MnGeO₂ (space group No. 36), biaxially strained by +1% in the (010) plane | hybrid DFT (HSE06) | total magnetic moment per atom: 0.0 μB per atom
Ni₅Al (space group No. 59) | EAM (force field) | isotropic shear modulus μ (Hill approximation): 60.43 GPa | polycrystalline Young's modulus (Hill): 158.6 GPa | Poisson's ratio from the Hill-averaged bulk and shear moduli: 0.312 | longitudinal acoustic velocity (polycrystalline average): 5.381 km s⁻¹ | isotropic aggregate VS: 2.813 km s⁻¹ | elastic Debye temperature θD: 413.7 K
Cd5SeTe4 (space group I-4m2) | SevenNet-l3i5 (machine-learned potential) | ΔEf: -0.5 eV per atom
Cu2Al2Se2TeS (space group P1) | PET-OMAD-S (machine-learned potential) | ΔEf: -0.6 eV per atom
In₂BP₂As (space group No. 119) | PET-OMat-S (machine-learned potential) | mean atomic volume: 22 Å3/atom
Ti₅GeSi₂ (space group No. 140) | SevenNet-0 (machine-learned potential) | bulk modulus: 138 GPa
Fe₆Cu₃PdIr₂ (space group No. 123) | DFT (PBEsol) | computed band gap Eg: 0.0 eV
C3H5N3O8 (space group Cmc21), at 8 GPa | HSE06+D3(BJ) | computed band gap Eg: 5.4 eV